Calculated properties

Al2O3 (amorphous, bare surface), surface Al atom (bonded to 3 O, and to C of the adsorbate; 0.2 Å below the adsorbate-free surface's top heavy atom) beside reacted AlMe3 (split into C2H6Al (on Al and O) and CH3 (on Al)), coverage = 0.90/nm2 | r²SCAN+rVV10 (remark: one small patch, and a learned potential made the glass; other products may be lower) | shortest bond length Al-O 1.68 Å | longest bond length Al-O 1.78 Å | bond length Al-C (to the adsorbate) 2.19 Å